First-principles data

Calculations on the perovskite polymorph of SrZrO3 ((001)-oriented film under +3% biaxial strain, Pnma phase) with HSE06 on r²SCAN+rVV10 geometries (remark: not checked against measurements) yield a calculated VBM–CBM gap of 5.13 eV.
Calculations on Mo(111) with adsorbed SiO with RPBE//rev-vdW-DF2 (remark: the same calculation in rev-vdW-DF2 missed its lab check) yield an adsorption energy E_ads (negative = bound) of -3.64 eV and a formation energy taking H2O(g), SiH4(g) and H2(g) as reference states of -2.28 eV.
Calculations on the pure edge threading dislocation with b = 1/3⟨11-20⟩ in ZnO (zinc monoxide) (P63mc, #186) (Burgers vector 1/3⟨11-20⟩, line along [0001], glide plane (1-100), core structure: 8 ring, dipole array with cores 18 Å apart) with r²SCAN (remark: not checked against measurements) yield a minimum zinc-oxygen bond length at the dislocation core of 1.86 Å and a max. Zn-O bond length (dislocation core) of 2.10 Å.
Calculations on the initial uptake of RuO4 after the inhibitor aniline (100 Pa; a full layer wherever it stays) on bare Cu(111) vs. methylated amorphous SiO2 standing in for SiOCH, σ(Si-CH3) = 2.8 nm⁻², σ(OH) = 1.4 nm⁻² (partial pressure of the precursor: 10 Pa) with transition-state theory on optB88-vdW//r²SCAN+rVV10 (no better than guessing on published processes) (remark: r2SCAN+rVV10 missed its lab check on sticking probabilities; first steps on ideal surfaces, not a film's selectivity; one patch of a glass that a learned potential made; the slab may have a lower form; this approach missed its lab check on selectivity; uptake on Cu(111) may be too low; uptake on SiOCH is rough) yield a log10 of the Cu(111)/SiOCH uptake rate ratio at 150 °C of 12.0, a log10 of the Cu(111)/SiOCH uptake rate ratio at 250 °C of 10.5 and a log10 of the Cu(111)/SiOCH uptake rate ratio at 350 °C of 9.5.
Calculations on an isolated Li⁰–Co⁰ atom pair (μ < 0 if Co is δ−, lowest-energy electronic solution found) with scalar-relativistic r²SCAN yield a dipole moment function μ(R) at R = 0.07 Å of 1.40 D, a dipole moment function μ(R) at R = 0.1 Å of 1.62 D, a dipole moment function μ(R) at R = 0.125 Å of 1.71 D, a dipole moment function μ(R) at R = 0.15 Å of 1.75 D, a dipole moment function μ(R) at R = 0.2 Å of 1.80 D and a dipole moment function μ(R) at R = 0.25 Å of 1.89 D.
Calculations on an adlayer of TiCp on N/Ti-terminated TiN(100) (1.07 nm² of surface per periodic cell) with rev-vdW-DF2 yield a mean Bader charge per adsorbate at 4.7 per nm² of 0.25 e, a WF at 5.6 per nm² of 3.92 eV and a mean Bader charge per adsorbate at 5.6 per nm² of 0.25 e.
Calculations on vanadium (V, which isn't a vacancy) on Si's site next to interstitial H in 4H-SiC (P63mc) (4H polytype, charge +2, C3v symmetry, atom: the defect's H, with 1 C and 1 V as neighbours) with r²SCAN (remark: further local modes may be missing) yield a single-atom spring constant k_max along the stiffest direction with all other atoms clamped of 34.3 eV/Å², an on-site force constant along the intermediate principal axis (all other atoms fixed) of 1.16 eV/Å², an on-site force constant along the softest direction (all other atoms fixed) of 1.12 eV/Å² and a harmonic ZPE(H) − ZPE(D) of 73 meV.
Calculations on interstitial O paired with the H interstitial in monoclinic hafnium dioxide (charge 0, spin 1/2, about C1 symmetry, nucleus: O with 1 H at 0.97 Å and 3 Hf at 2.26 to 2.38 Å, part of the defect, 2.02 Å from the atom with the most spin) with HSE06 (remark: this charge is never the stable one) yield a p contribution to the site's PAW-sphere spin magnetisation of 0.219 electrons.
Calculations on the O interstitial in zinc-blende boron monophosphide (defect conc. 1E20/cm³, charge 0) with r²SCAN + T-matrix and Boltzmann transport (remark: this method missed its lab check; rough, as an atom is too loosely held to be harmonic) yield a κ_L reduction at 300 K of 49 % and an increase in inverse thermal conductivity at 300 K of 2.1 m K/kW.
Calculations on randomly placed interstitial H atoms in CoSi (P213) (12.0 per 100 lattice sites) with GGA-PBEsol yield a density ρ of 6.65 g/cc and a relative volume difference from the pristine crystal with the same number of sites (uncertain by 0.5 percentage points or more) of 3.2 %.
With r²SCAN+rVV10//rev-vdW-DF2, we obtain for Al(CH3)2Cl* → Al(CH3)2* + Cl* on Al-terminated θ-CuAl2(001) with 21.9 Cu/nm² preadsorbed (1.46 nm² of surface per periodic cell) (remark: this method puts whole depositions too far uphill; the surface itself rearranges; the layer rearranges into a lower form than its reference; an adsorbed state may be short-lived; it may split as it lands; the layer has a lower arrangement that the search missed; the layer is metastable) a ΔE_r (each adsorbed species calculated separately) of -0.05 eV.
Calculations on the gas-phase dissociative electron attachment e⁻ + Mo(EtCp)(NO) → Mo(EtCp)⁻ + NO with ωB97M-V//ωB97X-D3(BJ) (remark: not checked against measurements; a ground state's spin is unsure) yield a reaction threshold energy from thermochemistry at 0 K of 2.29 eV.
Calculations on the decomposition of adsorbed TiBr3 to adsorbed TiBr2 and adsorbed Br on silicon-terminated TiSi(210) (indexed with b < c < a) with optB88-vdW//rev-vdW-DF2 (remark: the same calculation in rev-vdW-DF2 missed its lab check) yield an E_a from the adsorbed reactant of 0.50 eV.
With HSE06, we obtain for Ga_S point defect in suspended monolayer 2H-MoS2 (remark: such sites, shapes and spins missed their lab check) a total spin magnetisation (q = +1) of 0.0 μB, a nearest-neighbour Ga–S distance in charge state +1 of 3.00 Å, an atomic charge of Ga by Bader partitioning, total charge +1 of 0.61 e, a total spin magnetisation (q = 0) of 1 μB, a nearest-neighbour Ga–Mo distance in charge state 0 of 3.24 Å and an atomic charge of Ga by Bader partitioning, total charge 0 of 0.50 e.
With r²SCAN, we obtain for the H interstitial in argutite (germanium oxide) (charge +1, Cs symmetry, atom: the defect's H, with 1 O as neighbours) a H···O distance to the nearest acceptor that the O–H bond points toward of 1.92 Å, an O···O separation in the O–H···O contact with the nearest acceptor that the bond faces of 2.91 Å and an O-H···O angle to the nearest acceptor that the O-H bond points toward of 172 degrees.
With ωB97M-V/SMD//B3LYP-D4, we obtain for the aqueous cleavage of the Si-O bond of Si(OSiH3)2(OH)-OSiH3 (a cluster model of SiO2) by HF (3 further explicit waters, etchant at 1 mol/L, associative path) (remark: this method missed its lab check) a gas-phase electronic component of the free-energy barrier at 25 °C of 0.6 kJ/mol, an implicit solvation contribution to the free energy barrier at 25 °C of -10.8 kJ/mol, a ΔZPE‡ at 25 °C of 9.8 kJ/mol, a thermal contribution to the activation enthalpy (excluding zero-point energy) at 25 °C of -3.8 kJ/mol and an entropic component of the activation free energy (−TΔS, 25 °C) of 63.0 kJ/mol.